Simulation summary

Au2Nb3 [I4/mmm, no. 139], under 3 GPa
functional: DFT (r2SCAN)
computed band gap: 0.00 eV

Au2PtIn [I4/mmm, no. 139]
functional: HISS+SOC
computed band gap: 0.00 eV

Ca2La4Sn2CN [I4/mmm, no. 139]
functional: optB86b-vdW
computed band gap: 0.00 eV

AlAsSiSe [P3m1, no. 156]
functional: HSE06+D3
computed band gap: 1.70 eV

CaAg2Se2 [P-3m1, no. 164], keeping the SrAg2Se2 lattice
functional: hybrid DFT (HSE06)
computed band gap: 1.40 eV

HfNbCN [Pmma, no. 51]
functional: DFT-PBEsol
computed band gap: 0.00 eV

Y2ZnAl [Immm, no. 71]
functional: optB86b-vdW
computed band gap: 0.00 eV

Mg2SnO4 [P-3m1]
functional: DD-r2SCANH
computed band gap: 5.20 eV